Simulation summary

Within r²SCAN+rVV10, SiMe3(NMe2) adsorbed on hydroxylated β-Ga2O3(010), with 5.8 terminal OH and 5.8 bridging OH per nm² (molecular adsorption, coverage 0.73 nm⁻²) is found to have a minimum H-bond length, surface O-H···N (H···acceptor distance) of 1.72 Å, a largest Δd(Si-N) on adsorption of 0.031 Å and a largest Δd(C-N) on adsorption of 0.014 Å. the loss of one F atom from adsorbed CF$_3$C(O)O to the Ir(111) surface, leaving CF$_2$C(O)O* and F* was studied in r²SCAN+rVV10//rev-vdW-DF2 (remark: not checked against measurements), where its surface reaction energy ΔE, each adsorbate in its own cell equals 0.33 eV. Within r2SCAN, cubic Ge (Fd$\bar{3}$m, no. 227) ((111)[11$\bar{2}$] shear superimposed on a constant hydrostatic tensile stress of 2 GPa, other stress components relaxed, stress and strain relative to the hydrostatic state) is found to have a relative change in shear-plane spacing at 1.4% shear strain of 0.0 %, a relative change in shear-plane spacing at 3.5% shear strain of 0.0 %, a relative change in shear-plane spacing at 7% shear strain of 0.1 %, a relative change in shear-plane spacing at 10.5% shear strain of 0.3 %, a relative change in shear-plane spacing at 14% shear strain of 0.4 % and a relative change in shear-plane spacing at 17.5% shear strain of 0.5 %. Within B2GP-PLYP-D3(BJ)//ωB97X-D3(BJ), dissociative electron attachment to gas-phase GeH$_3$(CF$_3$) producing GeH$_3$⁻ and CF$_3$ (remark: not checked against measurements) is found to have a thermochemical onset at 0 K of 1.71 eV. Within r²SCAN + harmonic transition-state theory, a carbon dangling bond with three silicon back bonds near the interface between SiO$_2$ and the polar surfaces of 4H-SiC (0.8 Å into the 4H-SiC from interface 2, the C face, (000-1), of 4H-SiC against SiO2, total charge 0, reaction: among the atoms of C• + HCl, a step that breaks Cl-H and forms Si-Cl and O-H) (remark: one path at one site in one model; a more direct path may be much lower; only H's modes are counted; no tunnelling; not checked against measurements) is found to have a k$_H$/k$_D$ for the forward reaction at 125 °C of 2.0, a k$_H$/k$_D$ for the forward reaction at 400 °C of 1.7, a kinetic isotope effect on the reverse rate constant, k$_H$/k$_D$, at 125 °C of 3.5 and a kinetic isotope effect on the reverse rate constant, k$_H$/k$_D$, at 400 °C of 2.3. ZrO$_2$ (Pca2₁) doped with Ge at 6.25% of the cation sublattice (polar-phase (001) in-plane lattice, ε$_∥$ = -2%, this phase in its lowest-energy epitaxial orientation, single quasirandom Zr$_{30}$Ge$_2$O$_{64}$ supercell) was studied in r²SCAN+rVV10, where its average volume per cation equals 34.00 Å³ and its σ$_{in}$-plane, mean (+ tensile, − compressive) equals 1.2 GPa. Within r²SCAN+rVV10//rev-vdW-DF2, Mo(CO)6(ads) on O-precovered Mo(110) with an O areal density of 9.1 × 10^14 cm⁻² (periodic surface cell of 1.75 square nanometres) (remark: the same calculation in rev-vdW-DF2 missed its lab check on clean surfaces) is found to have an adsorption energy, with more negative values meaning stronger binding of -3.83 eV and a change in adsorption energy relative to the clean surface (positive = weaker binding) of 1.43 eV. an isolated Cd⁰–Cd⁰ atom pair (lowest-energy state found, separate α and β spatial orbitals) was studied in scalar-relativistic r²SCAN, where its N$_α$ − N$_β$ at R = 2.6 Å equals 0.00, its N$_α$ − N$_β$ at R = 2.8 Å equals 0.00 and its N$_α$ − N$_β$ at R = 3 Å equals 0.00.